{"formula": "[1-10]-axis Σ11 (113) symmetric tilt CSL boundary with zinc solute atoms in body-centred cubic molybdenum", "case": "1.01 solute atoms per nm²", "xc": "DFT-r2SCAN", "remark": "this method missed its lab check", "lowest segregation energy E_seg,min with respect to the most stable solute site in bulk Mo (negative if bound) [eV]": -0.72}